Calculated properties

Task: estimate the r²SCAN, with a core hole result for tetragonal SmAuAs2 in P4/nmm, No. 129 (element: Au).
Answer: mean Au 4f7/2 core-level binding energy from core-hole calculations 84.07 eV and span of 4f7/2 XPS binding energies over all gold sites 0.00 eV